| Compound | System | Functional | Remark | Result |
|---|---|---|---|---|
| B20 cobalt monosilicide | Al_Co defect | RPBE | not checked against measurements | minimum principal component of the elastic dipole tensor (positive = expansive) 8.2 eV; middle principal value of the elastic dipole tensor P_ij (positive = expands the crystal) 8.2 eV; largest eigenvalue of the defect force-dipole tensor (positive when the defect expands the lattice) 11.5 eV |
| an O vacancy in amorphous In-Ga-Zn oxide (In:Ga:Zn = 1:3:6) | 154-atom sample no. 4, Fermi level at the conduction band minimum, against ½O2 | DD-PBE0 | a learned potential made the glass; not checked against measurements | formation energy E^f[X^q] of the lowest-energy site, q = 0 2.65 eV |
| free-standing (0001) film of 4 cation layers cut from hexagonal (P-3m1) La2O3 | indexed on a 3.9 × 3.9 × 6.1 Å cell, 2×2 cell, with 3 H2O taken up on each face per 53 Å² cell | r2SCAN+rVV10 | not checked against measurements; the film left that phase as it relaxed, and what it became depends on the search; the phase may yet survive in DFT | average bond length in cation layer 1 from the surface (averaged over both surfaces) 2.500 Å; average bond length in cation layer 2 from the surface (averaged over both surfaces) 2.442 Å |
| (001) face of silicon (2×1 structure, rest of the surface covered with H) | band of the antisymmetric stretch of H bonded to B and Si (mixed with the symmetric stretch of H bonded to B and Si; one mode per cell) at the reacting site after the step B2H6(g) → BH3* + BH3(g) (at the two atoms of one dimer (bare Si and bare Si)), 2.4 nm² cell | r2SCAN+rVV10 | the product may have lower forms | weight of the assigned motion in the band 55 % |